| Crystal | Functional | Remark | Inverse interface capacitance with frozen ions [m²/F] | Added equivalent oxide thickness with frozen ions [Å] |
|---|---|---|---|---|
| fluorite CaF2 (110) on cubic Ir (110) | r²SCAN+rVV10 | an idealized interface; this method failed its lab check | 0.5 | 0.2 |